Relaxed structures from a DFT study of interstitial C at the 90° Shockley partial in C (Fd-3m)

They can include metastable forms and reference structures, such as a clean host or a free molecule. Learned potentials proposed many of the starting structures, and made any amorphous part.

The defect in the dipole's cell (C577, charge -2), relaxed in r2SCAN:
577
Lattice="12.3639 -12.4029 0.0097 13.8274 12.4029 -0.0127 0 0 10.0687" pbc="T T T"
C 12.926 -10.568 0.019
C 14.337 -10.036 0.019
C 14.278 -8.492 0.012
C 11.363 -7.991 0.006
C 15.701 -7.96 0.008
C 11.34 -6.439 0.006
C 15.688 -6.434 0.006
C 12.797 -5.925 0.007
C 12.817 -4.381 0.007
C 17.146 -4.407 0.002
C 14.281 -3.875 0.007
C 18.594 -3.915 0.004
C 9.896 -3.841 0.004
C 18.63 -2.386 0.003
C 22.821 -2.411 0.03
C 9.959 -2.288 0.007
C 14.349 -2.333 0.007
C 2.361 -1.814 0.019
C 11.475 -1.79 0.008
C 15.815 -1.838 0.006
C 15.954 -0.29 0.011
C 24.091 -0.284 0.02
C 2.2 -0.246 0.038
C 11.626 -0.244 0.019
C 17.451 0.19 0.019
C 22.645 0.195 0.037
C 0.715 0.264 0.026
C 4.981 0.318 0.048
C 13.11 0.259 0.009
C 17.68 1.739 0.026
C 13.252 1.805 0.009
C 4.834 1.894 0.008
C 8.997 1.931 0.018
C 14.743 2.311 0.008
C 10.43 2.378 0.007
C 19.269 3.823 -0.005
C 10.486 3.903 0.005
C 14.818 3.857 0.005
C 11.934 4.396 0.004
C 16.305 4.363 0.004
C 11.955 5.928 0.005
C 16.32 5.92 0.001
C 7.637 5.953 -0.006
C 9.078 6.446 0.008
C 13.402 6.441 0.003
C 17.791 6.443 -0.003
C 9.071 7.96 0.015
C 13.383 7.983 0.004
C 17.768 8.009 -0.005
C 10.499 8.471 0.017
C 14.822 8.506 0.002
C 14.758 10.053 0.004
C 11.854 10.547 0.011
C 8.774 0.448 0.174
C 7.273 0.459 0.843
C 20.503 0.263 0.973
C 6.946 1.946 1.139
C 7.663 -3.813 1.231
C 7.674 -2.232 1.203
C 9.262 -1.74 1.249
C 20.197 1.776 1.163
C 21.629 2.341 1.228
C 8.326 2.477 1.248
C 21.55 3.875 1.246
C 5.482 4.463 1.23
C 10.756 -10.582 1.271
C 12.178 -10.049 1.274
C 12.109 -8.504 1.269
C 16.426 -8.468 1.261
C 9.172 -7.991 1.261
C 13.543 -7.983 1.269
C 9.145 -6.432 1.259
C 13.522 -6.443 1.267
C 17.842 -6.434 1.252
C 6.183 -5.938 1.262
C 10.609 -5.915 1.265
C 14.964 -5.931 1.265
C 19.286 -5.945 1.26
C 10.622 -4.361 1.265
C 14.982 -4.404 1.265
C 19.289 -4.439 1.267
C 6.171 -4.348 1.255
C 12.102 -3.859 1.267
C 16.426 -3.913 1.262
C 20.712 -3.919 1.289
C 16.479 -2.395 1.262
C 20.691 -2.377 1.315
C 3.131 -2.321 1.277
C 12.168 -2.314 1.27
C 17.907 -1.934 1.264
C 22.086 -1.869 1.294
C 4.591 -1.761 1.284
C 13.654 -1.812 1.267
C 18.04 -0.415 1.284
C 13.781 -0.265 1.268
C 21.956 -0.305 1.286
C 4.438 -0.198 1.345
C 9.514 -0.189 1.312
C 15.262 0.232 1.264
C 2.896 0.293 1.309
C 10.97 0.282 1.285
C 24.762 0.25 1.272
C 11.1 1.832 1.27
C 15.44 1.779 1.265
C 2.715 1.856 1.271
C 12.564 2.329 1.267
C 16.978 2.273 1.267
C 4.102 2.405 1.261
C 17.037 3.832 1.263
C 12.637 3.871 1.263
C 8.346 3.963 1.256
C 18.541 4.336 1.26
C 9.785 4.429 1.26
C 14.104 4.379 1.261
C 9.799 5.941 1.263
C 14.127 5.924 1.26
C 18.537 5.921 1.255
C 11.237 6.442 1.264
C 15.588 6.441 1.258
C 11.223 7.968 1.267
C 15.567 7.994 1.259
C 12.649 8.495 1.263
C 17.022 8.527 1.257
C 12.592 10.038 1.264
C 14.006 10.569 1.263
C 13.866 12.141 1.267
C 19.35 -0.073 1.715
C 7.37 -0.158 2.317
C 6.206 2.472 2.436
C 12.929 -10.567 2.537
C 14.338 -10.034 2.537
C 9.922 -8.512 2.526
C 14.277 -8.495 2.53
C 11.367 -7.988 2.528
C 15.699 -7.969 2.526
C 6.928 -6.459 2.519
C 11.342 -6.438 2.526
C 15.684 -6.446 2.524
C 8.398 -5.916 2.516
C 12.797 -5.927 2.526
C 17.119 -5.943 2.518
C 12.816 -4.383 2.526
C 17.128 -4.439 2.523
C 8.399 -4.337 2.509
C 18.566 -3.973 2.528
C 14.277 -3.881 2.525
C 5.434 -3.819 2.52
C 9.892 -3.834 2.525
C 18.568 -2.501 2.544
C 22.818 -2.388 2.534
C 9.943 -2.277 2.531
C 14.342 -2.341 2.525
C 5.391 -2.22 2.514
C 15.798 -1.854 2.523
C 2.354 -1.816 2.532
C 11.467 -1.786 2.534
C 7.02 -1.698 2.45
C 15.913 -0.305 2.524
C 24.082 -0.276 2.525
C 2.195 -0.245 2.544
C 17.361 0.143 2.507
C 22.596 0.232 2.518
C 0.721 0.265 2.533
C 13.105 0.259 2.538
C 17.686 1.699 2.509
C 13.252 1.805 2.526
C 22.385 1.8 2.512
C 4.809 1.943 2.527
C 8.965 1.88 2.517
C 19.337 2.118 2.482
C 14.744 2.309 2.52
C 23.822 2.34 2.518
C 10.415 2.354 2.524
C 19.298 3.805 2.511
C 10.478 3.892 2.519
C 14.82 3.857 2.518
C 6.203 3.969 2.471
C 11.93 4.389 2.52
C 16.31 4.363 2.514
C 20.775 4.361 2.508
C 7.632 4.458 2.506
C 11.953 5.924 2.519
C 16.324 5.924 2.514
C 7.638 5.959 2.514
C 9.08 6.447 2.518
C 13.4 6.439 2.518
C 17.8 6.448 2.511
C 9.074 7.96 2.528
C 13.383 7.981 2.519
C 17.78 8.025 2.511
C 10.497 8.48 2.522
C 14.82 8.505 2.517
C 14.756 10.051 2.519
C 11.854 10.555 2.521
C 11.616 -0.243 2.55
C 8.821 0.318 2.554
C 19.95 -1.974 2.674
C 5.031 0.446 2.7
C 19.564 -0.533 3.041
C 6.521 0.455 3.377
C 18.09 -0.484 3.674
C 6.849 1.934 3.671
C 10.756 -10.584 3.795
C 12.178 -10.051 3.796
C 12.109 -8.505 3.79
C 16.423 -8.465 3.79
C 9.163 -8.008 3.784
C 13.543 -7.984 3.79
C 9.138 -6.442 3.779
C 13.522 -6.444 3.787
C 17.842 -6.441 3.774
C 19.284 -5.952 3.786
C 6.182 -5.94 3.777
C 10.606 -5.922 3.784
C 14.964 -5.933 3.785
C 19.29 -4.455 3.793
C 6.17 -4.351 3.775
C 10.62 -4.365 3.783
C 14.981 -4.405 3.786
C 20.733 -3.975 3.811
C 12.102 -3.862 3.785
C 16.424 -3.916 3.785
C 7.658 -3.814 3.768
C 20.72 -2.486 3.84
C 16.467 -2.398 3.789
C 3.121 -2.33 3.782
C 12.171 -2.316 3.788
C 7.666 -2.23 3.751
C 17.89 -1.962 3.783
C 22.095 -1.897 3.784
C 4.559 -1.762 3.78
C 13.656 -1.812 3.786
C 9.223 -1.74 3.81
C 13.788 -0.264 3.79
C 21.969 -0.318 3.753
C 4.289 -0.191 3.844
C 15.265 0.233 3.78
C 24.763 0.249 3.782
C 2.844 0.287 3.813
C 10.92 0.288 3.821
C 20.146 1.695 3.795
C 11.091 1.832 3.789
C 15.44 1.78 3.773
C 2.709 1.859 3.79
C 12.562 2.327 3.782
C 16.977 2.274 3.757
C 21.597 2.291 3.776
C 4.1 2.419 3.789
C 8.291 2.396 3.758
C 17.036 3.832 3.763
C 21.53 3.849 3.771
C 8.329 3.925 3.765
C 12.636 3.871 3.778
C 18.539 4.335 3.759
C 9.776 4.409 3.774
C 14.104 4.378 3.775
C 5.484 4.455 3.752
C 9.794 5.929 3.776
C 14.126 5.923 3.775
C 18.536 5.921 3.765
C 11.236 6.436 3.775
C 15.587 6.439 3.772
C 11.224 7.964 3.776
C 15.565 7.992 3.773
C 12.65 8.493 3.776
C 17.017 8.523 3.77
C 12.594 10.037 3.777
C 14.009 10.568 3.778
C 13.873 12.14 3.779
C 9.368 -0.194 3.859
C 20.505 0.155 3.947
C 6.429 -0.177 4.832
C 9.91 -8.527 5.047
C 14.277 -8.494 5.05
C 11.361 -7.995 5.049
C 15.7 -7.961 5.046
C 6.919 -6.466 5.038
C 11.338 -6.442 5.045
C 15.687 -6.437 5.044
C 8.393 -5.929 5.034
C 12.796 -5.927 5.046
C 17.127 -5.931 5.037
C 8.4 -4.35 5.026
C 12.816 -4.381 5.046
C 17.143 -4.414 5.043
C 14.281 -3.875 5.045
C 5.402 -3.848 5.034
C 9.895 -3.843 5.04
C 22.83 -2.42 5.04
C 5.343 -2.292 5.027
C 9.958 -2.288 5.044
C 14.348 -2.332 5.046
C 11.474 -1.791 5.045
C 15.814 -1.838 5.041
C 6.796 -1.724 4.962
C 15.972 -0.291 5.015
C 24.089 -0.288 5.034
C 17.502 0.179 4.983
C 22.638 0.184 5.009
C 13.11 0.259 5.045
C 17.684 1.731 4.994
C 13.252 1.805 5.04
C 22.368 1.753 5.04
C 4.834 1.893 5.043
C 19.255 2.226 5.01
C 14.743 2.311 5.032
C 23.807 2.324 5.044
C 10.43 2.377 5.04
C 6.207 2.451 4.968
C 19.265 3.809 5.015
C 10.487 3.902 5.037
C 14.817 3.857 5.031
C 6.198 3.956 5.001
C 20.755 4.345 5.025
C 7.631 4.444 5.023
C 11.934 4.395 5.036
C 16.305 4.362 5.024
C 7.639 5.945 5.03
C 11.956 5.927 5.035
C 16.32 5.92 5.028
C 9.085 6.427 5.039
C 13.402 6.44 5.034
C 17.79 6.443 5.025
C 9.082 7.926 5.046
C 13.384 7.982 5.035
C 17.768 8.009 5.027
C 10.505 8.46 5.032
C 14.822 8.505 5.034
C 14.758 10.052 5.038
C 11.859 10.542 5.033
C 12.925 -10.569 5.059
C 14.336 -10.037 5.057
C 18.591 -3.932 5.052
C 18.625 -2.41 5.057
C 20.077 -1.956 5.109
C 2.361 -1.814 5.054
C 2.199 -0.246 5.076
C 11.625 -0.244 5.056
C 0.713 0.264 5.064
C 4.981 0.317 5.083
C 8.997 1.93 5.052
C 8.774 0.448 5.209
C 20.385 -0.462 5.311
C 7.273 0.459 5.878
C 7.673 -2.233 6.238
C 21.899 -0.454 6.172
C 6.946 1.945 6.174
C 10.739 -10.596 6.315
C 12.17 -10.056 6.314
C 12.104 -8.509 6.307
C 16.426 -8.469 6.297
C 9.141 -8.036 6.301
C 13.542 -7.983 6.307
C 9.125 -6.456 6.297
C 13.524 -6.441 6.304
C 17.842 -6.438 6.29
C 19.283 -5.954 6.299
C 6.177 -5.94 6.294
C 10.599 -5.93 6.302
C 14.97 -5.924 6.302
C 19.291 -4.454 6.308
C 10.616 -4.368 6.302
C 14.992 -4.389 6.302
C 6.169 -4.349 6.289
C 20.73 -3.988 6.32
C 12.1 -3.862 6.304
C 16.445 -3.889 6.301
C 7.661 -3.815 6.266
C 20.733 -2.508 6.336
C 3.13 -2.322 6.311
C 12.169 -2.314 6.306
C 16.508 -2.35 6.3
C 17.961 -1.868 6.302
C 22.12 -1.948 6.297
C 4.59 -1.761 6.318
C 13.659 -1.808 6.304
C 9.261 -1.74 6.285
C 13.795 -0.263 6.3
C 18.104 -0.313 6.269
C 9.514 -0.189 6.348
C 19.566 0.143 6.332
C 15.293 0.242 6.287
C 24.728 0.239 6.31
C 2.894 0.292 6.345
C 10.971 0.282 6.32
C 19.89 1.696 6.294
C 11.101 1.832 6.304
C 15.442 1.787 6.285
C 2.715 1.855 6.307
C 21.514 2.198 6.292
C 12.566 2.329 6.301
C 16.961 2.282 6.274
C 4.101 2.404 6.296
C 8.327 2.476 6.283
C 17.025 3.839 6.279
C 21.486 3.806 6.286
C 12.637 3.872 6.296
C 8.347 3.959 6.291
C 18.521 4.349 6.277
C 9.787 4.422 6.295
C 14.105 4.378 6.293
C 5.481 4.46 6.266
C 9.803 5.929 6.297
C 14.126 5.924 6.293
C 18.529 5.927 6.28
C 11.24 6.438 6.295
C 15.587 6.44 6.29
C 11.228 7.962 6.296
C 15.566 7.994 6.292
C 12.651 8.492 6.295
C 17.021 8.527 6.29
C 12.593 10.033 6.295
C 14.003 10.566 6.296
C 13.851 12.136 6.303
C 4.437 -0.199 6.381
C 7.37 -0.158 7.352
C 8.387 -5.929 7.55
C 8.393 -4.342 7.543
C 5.39 -2.22 7.549
C 7.02 -1.698 7.485
C 20.067 -0.457 7.533
C 17.437 0.221 7.545
C 22.289 1.715 7.547
C 17.638 1.765 7.546
C 19.19 2.271 7.536
C 6.206 2.471 7.47
C 19.24 3.829 7.54
C 6.203 3.966 7.506
C 20.741 4.338 7.541
C 16.304 4.364 7.548
C 7.632 4.455 7.542
C 16.321 5.925 7.548
C 17.795 6.451 7.544
C 17.778 8.026 7.545
C 12.927 -10.569 7.57
C 14.337 -10.035 7.571
C 9.893 -8.545 7.559
C 14.278 -8.494 7.564
C 11.353 -8.004 7.562
C 15.702 -7.966 7.56
C 6.915 -6.469 7.552
C 11.334 -6.448 7.56
C 15.689 -6.438 7.558
C 12.796 -5.928 7.56
C 17.126 -5.931 7.552
C 12.818 -4.381 7.56
C 17.144 -4.413 7.557
C 14.286 -3.87 7.56
C 18.58 -3.933 7.561
C 5.432 -3.819 7.554
C 9.888 -3.838 7.559
C 18.624 -2.42 7.562
C 22.835 -2.416 7.568
C 9.941 -2.279 7.565
C 14.356 -2.327 7.56
C 20.045 -1.936 7.567
C 2.352 -1.817 7.567
C 11.468 -1.787 7.568
C 15.827 -1.823 7.557
C 15.961 -0.275 7.552
C 24.035 -0.301 7.563
C 2.189 -0.247 7.579
C 11.62 -0.243 7.583
C 22.414 0.156 7.555
C 0.71 0.263 7.567
C 8.821 0.318 7.588
C 13.116 0.261 7.57
C 13.256 1.806 7.56
C 4.809 1.942 7.562
C 8.966 1.879 7.552
C 14.748 2.312 7.554
C 23.777 2.296 7.55
C 10.416 2.354 7.56
C 10.479 3.891 7.556
C 14.819 3.858 7.552
C 11.931 4.389 7.556
C 11.954 5.924 7.556
C 7.639 5.953 7.551
C 9.086 6.43 7.557
C 13.401 6.438 7.554
C 9.083 7.928 7.561
C 13.382 7.98 7.554
C 10.505 8.462 7.557
C 14.82 8.503 7.552
C 14.753 10.05 7.554
C 11.855 10.543 7.556
C 5.031 0.446 7.734
C 6.521 0.454 8.411
C 19.568 0.16 8.729
C 6.85 1.934 8.705
C 10.744 -10.594 8.818
C 12.173 -10.056 8.822
C 12.106 -8.508 8.82
C 16.424 -8.464 8.823
C 9.143 -8.032 8.812
C 13.543 -7.983 8.82
C 9.127 -6.453 8.809
C 13.525 -6.44 8.819
C 17.844 -6.437 8.806
C 6.178 -5.938 8.81
C 10.601 -5.929 8.815
C 14.971 -5.924 8.817
C 19.283 -5.946 8.815
C 6.169 -4.351 8.808
C 10.618 -4.368 8.815
C 14.993 -4.388 8.817
C 19.29 -4.444 8.819
C 20.727 -3.972 8.822
C 12.102 -3.862 8.817
C 16.446 -3.886 8.814
C 7.657 -3.815 8.8
C 20.732 -2.491 8.819
C 3.12 -2.331 8.817
C 12.173 -2.316 8.82
C 16.508 -2.348 8.816
C 7.665 -2.23 8.785
C 17.961 -1.861 8.815
C 22.121 -1.943 8.837
C 4.558 -1.762 8.814
C 13.662 -1.809 8.818
C 9.223 -1.74 8.843
C 13.799 -0.262 8.822
C 18.099 -0.306 8.821
C 15.284 0.242 8.819
C 24.733 0.241 8.815
C 2.843 0.286 8.845
C 19.893 1.713 8.773
C 11.092 1.832 8.824
C 15.441 1.788 8.82
C 2.709 1.859 8.823
C 21.517 2.207 8.795
C 12.564 2.327 8.818
C 16.962 2.288 8.82
C 4.101 2.42 8.822
C 8.291 2.396 8.793
C 17.025 3.843 8.813
C 21.489 3.813 8.8
C 8.33 3.925 8.801
C 12.637 3.871 8.815
C 9.776 4.41 8.813
C 14.105 4.377 8.813
C 18.521 4.356 8.806
C 5.484 4.457 8.785
C 9.794 5.93 8.817
C 14.126 5.923 8.812
C 18.529 5.929 8.804
C 11.235 6.437 8.816
C 15.586 6.438 8.809
C 11.223 7.964 8.819
C 15.565 7.991 8.809
C 12.649 8.492 8.815
C 17.017 8.522 8.806
C 12.591 10.034 8.816
C 14.005 10.567 8.815
C 13.861 12.137 8.813
C 21.9 -0.442 8.949
C 4.288 -0.192 8.877
C 9.368 -0.194 8.893
C 10.922 0.289 8.854
C 20.431 -0.416 9.728
C 6.429 -0.177 9.865
C 6.796 -1.724 9.996
C 6.208 2.452 10.002
C 6.198 3.958 10.034
C 9.915 -8.52 10.071
C 6.923 -6.459 10.067
C 8.396 -5.923 10.065
C 17.129 -5.926 10.066
C 8.401 -4.348 10.057
C 5.402 -3.848 10.069
C 5.343 -2.292 10.062
C 20.073 -1.901 10.054
C 22.382 1.77 10.052
C 19.27 2.259 10.054
C 23.815 2.331 10.053
C 7.631 4.449 10.056
C 20.762 4.36 10.058
